First-principles data

| formula | symmetry | system | functional | result |
|---|---|---|---|---|
| PtP2SnSe6 | C2 | +1% uniaxial strain along [001], other dimensions held | rev-vdW-DF2 | mean distance to the nearest neighbour 2.306 Å; shortest distance from Sn to its first shell of neighbours 2.856 Å; longest distance from Sn to its first shell of neighbours 3.273 Å |
| AlNbC2 | P3m1 | on the lattice of AlVC2 | PBEsol | mean distance to the nearest neighbour 1.974 Å; mean distance from the Nb site to its first shell of neighbours 2.060 Å |
| CdI2-type ZrSe2 | - | on the lattice of SnSe2 | PBE+D3(BJ) | mean distance to the nearest neighbour 2.704 Å; mean distance from the Zr site to its 6 nearest neighbours 2.704 Å |
| MnFe2Pd4Pt5 | Pmm2 | on the lattice of MnFe2Pd4Ni5 | PBEsol | mean distance to the nearest neighbour 2.572 Å; mean distance from the Pt site to its 12 nearest neighbours 2.594 Å |